PBE+U gives Ca<sub>4</sub>Cr<sub>6</sub>MoO<sub>16</sub> (No. 42) a magnetic moment per atom of 0.00 μB per atom.

DFT-PBE gives BCuGaTe<sub>4</sub> (No. 82) a formation energy per atom of -0.02 eV atom⁻¹.

CHGNet 0.3.0 (machine-learned potential) predicts that hcp lanthanum metal (No. 194) has a lowest zone-center optical phonon frequency (negative if imaginary) of 18.53 cm-1.

PBE+D3(BJ) predicts that AlAs<sub>6</sub>B<sub>5</sub> (No. 189) has an average volume per atom of 18.7 Å^3/atom.

DFT-PBE predicts that Ru<sub>2</sub>Si<sub>3</sub>WZr<sub>3</sub> (No. 38) (+1.5% (100) biaxial strain) has a DOS near E<sub>F</sub> (about ±0.2 eV) of 0.366 states/eV per atom, an E<sub>strain</sub> of 6.557 meV/atom and a half-trace of the in-plane stress tensor (compression negative) of 4.264 GPa.

DFT-PBE gives C<sub>3</sub>Hf<sub>2</sub>Nb (No. 164) (same cell size and shape as Ta<sub>2</sub>NbC<sub>3</sub>) an avg. NN distance r<sub>NN</sub> of 2.229 Å and a ⟨d<sub>NN</sub>⟩ (Hf site, 6-fold coordination) of 2.256 Å.

PBE+U predicts that Li2Ti7V2O19 (C2/m) has a magnetic moment per atom of 0.07 μB per atom.

DFT-PBEsol predicts that cubic perovskite barium ruthenium trioxide has a B<sub>0</sub> of 172 GPa.

RPBE gives TlTcO4 (I41/a) (remark: doubtful: it includes the strain energy of another functional's geometry) a formation energy per atom of -1.33 eV atom⁻¹.

PET-MAD-S 1.6 (machine-learned potential) predicts that Y3ScGa2N6 (Pmmm) has a lowest zone-center optical phonon frequency (negative if imaginary) of -246.1 cm-1.

PET-OMat-S (machine-learned potential) predicts that Al<sub>4</sub>Co<sub>3</sub>Ni (No. 146) has a formation energy per atom of -0.47 eV atom⁻¹.

MACE-MPA-0 (machine-learned potential) predicts that Co<sub>3</sub>Ge<sub>2</sub>SiTa<sub>3</sub> (No. 174) has a second-order elastic constant C<sub>44</sub> of 127.7 GPa.